DFT results

Formula	Space group	Functional	Remark	Result
Cu4SiGeS6	Cm, monoclinic	TASK	doubtful: the gap is so narrow that the bands may be inverted	effective mass of electrons 0.42 m0
AgNa3Cs2F6	C2, monoclinic	DFT-r2SCAN	-	computed VBM–CBM gap 3.36 eV